GeSnTe₂ (P4/mmm), +2% biaxial strain in the (100) plane, other dimensions held
functional: DFT-PBE
E_strained − E_unstrained: 7.858 meV atom⁻¹
average of the two in-plane principal stresses (tension taken as positive): 1.948 GPa